Computed values

When TbCrTeO6 in #163 is calculated with r2SCAN+U (remark: 4f moments left out), the magnetic moment is 0.0 μ_B/atom.

We ran r2SCAN meta-GGA on Sc4SiTe3 in #166 and found that its incompressibility is 67 GPa.

When intermetallic Fe4Co5 in #139 is calculated with phonons alone in PBEsol, with the spins held in order, at 300 K, the electron MFP for e-ph scattering ℓ_e-ph(300 K) is 55.7 nm and the intrinsic (phonon-limited) resistivity ρ at 300 K is 2.66 μΩ-cm.

When CaY2Te4 in C2/m is calculated with r2SCAN meta-GGA, the crystal density is 4.90 g/cm3, the energy above the convex hull of competing phases is 0 meV per atom and the energy of cohesion is 4.54 eV per atom.

When barium hafnium oxide (Ba2Hf7O16) in #148 is calculated with Boltzmann equation in the hybrid HSE06, the ratio of coherences' conductivity κ_C to total lattice thermal conductivity at 300 K (Boltzmann equation, HSE06) is 14.29 %, the κ_ph anisotropy ratio (max/min, 300 K, HSE06-BTE) is 1.48, the lowest principal lattice thermal conductivity κ_lat at T = 300 K with the HSE06 hybrid functional is 3.99 W/mK, the HSE06-BTE average phonon linewidth normalized by frequency at 300 K is 2.74 % and the average lattice thermal conductivity at 300 K from the Boltzmann transport equation (HSE06) is 4.62 W/mK.

In experiments on KNO3 (Pnma), the formation enthalpy is -494.63 kJ/mol (α, orthorhombic, G0_2, 298 K). We ran HSE06+D3 on α-nitrate of potash and found that its E_f is -1.1 eV per atom.

We ran r2SCAN+rVV10 on intermetallic Sr2Ni in #12 and found that its E_f is 0.0 eV per atom.

When Th5As4Se in Immm is calculated with r2SCAN meta-GGA, the r2SCAN resistivity of a square wire of width 8 nm at 300 K is 27.5 μΩ-cm.

We ran r2SCAN meta-GGA on α-Al2O3 in R-3c (temperature: 900) and found that its c-axis lattice thermal conductivity at 900 K from the Boltzmann transport equation with r2SCAN is 10.80 W/mK.

We ran r2SCAN+rVV10 on the (001) surface of HfGeO4 in I41/a and found that its surface formation energy is 1.4 J/m2.

We ran r2SCAN meta-GGA on Ti6IrAu in Pm-3 (remark: the magnetic order is undecided) and found that its magnetic moment is 0.1 μ_B/atom.

When YScO3 in Ibca is calculated with r2SCAN meta-GGA, the E_f is -3.8 eV per atom.

We ran r2SCAN meta-GGA on yttrium tungsten nitride (YWN2) in #62 and found that its E_f is -1.3 eV per atom.

When scandium zirconium nitride (Sc8ZrN6) in #148 is calculated with r2SCAN meta-GGA, the lowest principal value of ρ_e-ph at 300 K from the r2SCAN functional is 17.54 μΩ-cm.

When barium palladium silicide (Ba2PdSi3) in #69 is calculated with Meep, on r2SCAN, the wire-grid extinction ratio (ER) at λ = 248 nm is 23.3 dB and the wire-grid polarizer transmittance at 248 nm is 44 %.

When the (101) surface of Ag2MgSiTe4 in I-4 is calculated with r2SCAN+rVV10, the surface formation energy is 0.4 J/m2.